First-principles data

Q: What does PBEsol give for the (100) facet of monoclinic ordered HfGe0.5Si1.5 (C2, #5) (8.8-Å-thick slab)?
A: The work function Φ is 4.1 eV.

Task: estimate the PBE result for neutral interstitial Al in orthorhombic InAlAsSb (Pmm2, #25) (32 atoms per supercell, pure elements as reference) (remark: doubtful).
Answer: formation energy 2.1 eV

Q: What does r²SCAN give for the (010) surface of AgAlO2 (Pna21) (10.3 Å film)?
A: The CBM depth below vacuum is 4.9 eV.

Task: estimate the PBEsol result for the (110) facet of thortveitite-type cadmium pyroarsenate (10.9-Å-thick slab).
Answer: CBM depth below vacuum 5.4 eV

Q: What does r²SCAN give for a Cl-on-S substitution (4-fold site) in monoclinic In2V2O3S3 (C2, #5) (doped with 16.7% chlorine)?
A: The electronic density of states near the Fermi level (within about 0.4 eV) is 0.237 states/eV per atom, the electron spin polarization in an energy window around E_F is 78.64 %, the net spin magnetization integrated over the cell is 8.904 μ_B and the maximum site-projected spin moment is 1.589 μ_B.

Q: What does PET-MAD-S 1.6 (machine-learned potential) give for triclinic ordered BaSe0.5S1.5 (P1, #1)?
A: The B_0 is 34 GPa.

Task: estimate the PBEsol result for the (100) surface of MgCuO2 (Pmn21) (8.3 Å film).
Answer: specific surface energy 1.1 J/m^2

Q: What does PBE give for the (010) surface of Ta2NbTe6 (Cm) (5.4 Å film)?
A: The electronic density of states near the Fermi level (within about 0.2 eV) is 0.695 states/eV per atom.

Q: What does WC give for the (0001) facet of trigonal Pt2Rh (P-3m1, #164) (20.4-Å-thick slab)?
A: The work function Φ is 5.6 eV.

Q: What does rev-vdW-DF2 give for monoclinic cesium strontium chloride (Cm, #8) (remark: doubtful)?
A: The cell volume per atom is 36 Å³/atom.

Task: estimate the LDA result for the (010) facet of monoclinic ordered Sn0.5Ge0.5Te (Cm, #8) (6.4-Å-thick slab).
Answer: CBM depth below vacuum 4.5 eV

Task: estimate the rev-vdW-DF2 result for the (110) facet of tetragonal Sc2AlN3 (I4/mmm, #139) (6.6-Å-thick slab) (remark: doubtful: it includes the strain energy of another functional's geometry).
Answer: specific surface energy 1.3 J/m^2